DFT results

Ir<sub>4</sub>FeMn<sub>3</sub> (Pmmm, orthorhombic) by r²SCAN → mean Bader charge on manganese atoms 0.87 e, mean Bader charge on iron atoms 0.71 e, mean Bader charge on iridium atoms -0.83 e
ZnAg<sub>2</sub>F<sub>8</sub> (P2<sub>1</sub>/c, monoclinic) by r²SCAN → mean Bader charge on silver atoms 1.56 e, mean Bader charge on zinc atoms 1.58 e, mean Bader charge on fluorine atoms -0.59 e
Cu<sub>3</sub>Y<sub>3</sub>Si (C2/m, monoclinic) by r²SCAN → mean Bader charge on yttrium atoms 1.57 e, mean Bader charge on copper atoms -1.19 e, mean Bader charge on silicon atoms -1.12 e
Cu<sub>4</sub>Ca<sub>3</sub> (Cmcm, orthorhombic) by r²SCAN → mean Bader charge on calcium atoms 1.29 e, mean Bader charge on copper atoms -0.97 e
C<sub>15</sub>H<sub>16</sub>O<sub>5</sub> (P-1, triclinic) by r2SCAN+rVV10 → mean Bader charge on carbon atoms 0.33 e, mean Bader charge on hydrogen atoms 0.05 e, mean Bader charge on oxygen atoms -1.17 e
V2Ni9Ga (P4/mmm) by r²SCAN → mean Bader charge on vanadium atoms 1.16 e, mean Bader charge on nickel atoms -0.30 e, mean Bader charge on gallium atoms 0.42 e
UPCl<sub>10</sub> (P-1, triclinic) by r2SCAN+rVV10 → mean Bader charge on uranium atoms 2.50 e, mean Bader charge on phosphorus atoms 3.00 e, mean Bader charge on chlorine atoms -0.55 e
Ta<sub>3</sub>PaK<sub>4</sub>O<sub>12</sub> (Im-3m, cubic) by r²SCAN → mean Bader charge on potassium atoms 0.84 e, mean Bader charge on protactinium atoms 2.99 e, mean Bader charge on tantalum atoms 3.03 e, mean Bader charge on oxygen atoms -1.29 e
Na3TlY2O6 (C2/m) by r²SCAN → mean Bader charge on sodium atoms 0.87 e, mean Bader charge on thallium atoms 1.44 e, mean Bader charge on yttrium atoms 2.17 e, mean Bader charge on oxygen atoms -1.40 e
FeBa<sub>2</sub>O<sub>3</sub>Br (P4/nmm, tetragonal) by r2SCAN+U+rVV10 → mean Bader charge on barium atoms 1.53 e, mean Bader charge on iron atoms 1.77 e, mean Bader charge on oxygen atoms -1.36 e, mean Bader charge on bromine atoms -0.76 e
Pd<sub>4</sub>Mg<sub>2</sub>Y<sub>3</sub> (C2/m, monoclinic) by r²SCAN → mean Bader charge on yttrium atoms 1.65 e, mean Bader charge on magnesium atoms 1.43 e, mean Bader charge on palladium atoms -1.95 e
C<sub>11</sub>H<sub>14</sub>N<sub>2</sub>O<sub>5</sub> (P2<sub>1</sub>, monoclinic) by r2SCAN+rVV10 → mean Bader charge on carbon atoms 0.60 e, mean Bader charge on hydrogen atoms 0.13 e, mean Bader charge on oxygen atoms -1.18 e, mean Bader charge on nitrogen atoms -1.32 e